[r²SCAN+U] MgV₂O₄ (space group No. 88) (remark: without LO-TO splitting): highest phonon wavenumber at q = 0 (without LO–TO splitting) = 675 1/cm
[HSE06] Cs₄ZnSnSb₂Te₂ (space group No. 49): computed direct gap E_g^dir = 1.44 eV, computed band gap with SOC = 1.37 eV, D_calc = 4.39 g/cm³, energy relative to competing phases = 4 meV/atom
[r2SCAN] CoPdH₂ (space group No. 12): atomic volume = 8.3 A^3/atom
[r2SCAN] MgBeTe₂ (space group No. 122): r2SCAN-calculated ε_inf = 5.96
[a learned potential, Reuss's bound at 300 K, on a structure that the potential relaxed and DFT didn't] Co₅Be₃GeSi (space group No. 160): K_R (300 K, MLIP) = 201.1 GPa
[HSE06] CaB₂O₄ (space group No. 15), temperature: 300: maximum directional lattice thermal conductivity κ_lat at T = 300 K (BTE with HSE06 force constants) = 8.76 W m-1 K-1, average isotopically pure lattice thermal conductivity at 300 K (BTE, HSE06) = 5.15 W m-1 K-1, HSE06-BTE ratio of four-phonon to total scattering for heat-conducting modes at T = 300 K = 21.7 %, phonon MFP at 50% of cumulative κ_L at 300 K from the HSE06 Boltzmann transport equation = 6.4 nm, a-axis lattice thermal conductivity at 300 K (BTE, HSE06) = 3.34 W m-1 K-1, lattice thermal conductivity along the b axis at 300 K from the Boltzmann transport equation with HSE06 = 8.76 W m-1 K-1
[HSE06 with spin-orbit coupling] GeSeS (space group Pmmn): computed bandgap energy = 1.04 eV
[r²SCAN+U] AlTiSbO6 (space group P42nm), (110) surface: ionisation energy = 7.84 eV
[Boltzmann equation in r²SCAN] ZrW₂N₄ (space group No. 60), temperature: 300: mean phonon thermal conductivity at 300 K calculated with the r2SCAN functional = 26.1 W m-1 K-1, lowest directional κ_L at 300 K (r2SCAN, phonon BTE) = 10.12 W m-1 K-1, κ_ph anisotropy ratio (max/min, 300 K, r2SCAN-BTE) = 3.66, average frequency-normalised phonon linewidth at 300 K (Boltzmann transport, r2SCAN) = 0.30 %, r2SCAN BTE coherent share of κ_lat at 300 K = 0.77 %
[r²SCAN+rVV10] OsW2Te4 (space group C2/m): shear modulus of elasticity = 50 GPa, Young's modulus = 128 GPa
[PBEsol] AlSi₂ON₃ (space group No. 11): ΔE_f = -1.61 eV atom⁻¹
[r2SCAN] Li2BaTb2Sc2Te6 (space group R-3m): E_p,mid/E_p,max of the three principal plasma energies = 1, solar absorption efficiency of a flat surface = 60 %, light transmittance τ_v of a layer of thickness 10 nm under daylight illumination = 83 %, plasmonic figure of merit −ε′/ε″ at 633 nm = 0.16, reflectance at 633 nm = 26 %, absolute reflectance anisotropy between polarizations at 633 nm = 38 points
[r2SCAN] Ga3Rh5O12 (space group R3): shear modulus of elasticity = 98 GPa, Young's modulus = 258 GPa
[r²SCAN+rVV10] RuSiSe (space group No. 14): computed direct gap E_g^dir = 0.97 eV
[HSE06] ZrTeSe₂ (space group No. 62), carriers: both: HSE06 conduction-band effective mass in the light-mass direction = 0.10 mₑ, m_e* (HSE06, heaviest direction) = 4.26 mₑ, assured HSE06 electron DOS effective mass = 1.47 mₑ, electron complexity factor (HSE06) = 11.8, assured n-type complexity factor calculated with the HSE06 hybrid functional = 11.8, minimum vertical separation between the two lowest conduction bands near the CBM (HSE06) = 0.00 eV
[r2SCAN] CaSnO₃ (space group No. 62): lattice thermal conductivity along the most conductive direction at 300 K (BTE, r2SCAN) = 7.02 W m-1 K-1
[G₀W₀@r²SCAN] Cu3Zn (space group I4/mmm): G0W0 quasiparticle lifetime of electrons 2 eV above the Fermi level = 11.4 fs, G0W0 electron inelastic scattering length at 2 eV = 16.0 nm, G0W0 electron inelastic scattering length at 5 eV = 4.3 nm, inelastic lifetime τ of 2 eV holes in the G0W0 approximation = 25.7 fs, hot-hole inelastic mean free path λ_h at 2 eV from one-shot GW = 5.1 nm
[r2SCAN] Y₂ThRu₂ (space group No. 15): ΔE_f = -0.42 eV atom⁻¹
[HSE06+D3] Si₂As (space group No. 148): ΔE_f = 0.15 eV atom⁻¹
[r²SCAN+U] Tl₃Cu₅O₄ (space group No. 14): shear modulus of elasticity = 6 GPa, Young's modulus = 18 GPa
[r2SCAN] ReRuAl (space group No. 99): ΔE_f = -0.40 eV atom⁻¹
[HSE06, intrinsic part, bands filled at 300 K] CaSc₃Ge₄Te₄ (space group No. 99): spin-Hall conductivity (SHC) at the HSE06 level = -103 ħ/e S/cm, HSE06 intrinsic SHC for a spin current polarized along its flow direction = 468 ħ/e S/cm
[r2SCAN] Sc₃ZnAl₇Ge (space group No. 2), (021) surface plane: surface energy = 1.25 J m-2
[r2SCAN] Pb2GeTa4O13 (space group P21), (211) surface: surface energy = 1.02 J m-2